Simulation summary

crystal, system, method, remark, Bader effective charge of tantalum in the ground state [e], "QTAIM charge of Ta in the presence of the core hole, including the hole's charge [e]", "ΔN_Bader of the adsorbate (core-hole state minus ground state, overestimates charge transfer)"
OH-terminated α-cristobalite SiO2(101) bearing 4.9 single Si–OH groups per square nanometer, "Ta atom (in C8H24N4O3Ta; bonded to 4 N and O, and to O of the surface) of the adsorbed product of the step O-Ta(NMe2)4* + O3 → O-Ta(NMe2)3(NMeCH2-OOOH)* (earlier: Ta(NMe2)5 binds at O-H and loses NMe2 as HNMe2), coverage 0.61 × 10¹⁴ cm⁻²", r2SCAN on r2SCAN+rVV10 geometries, the product may have lower forms, 2.65, 2.38, 0.19